First-principles data

r2SCAN+U run on monoclinic K3Cu2Mn2F12 (P2) finished: net magnetic moment μ = 0.37 Bohr magnetons per atom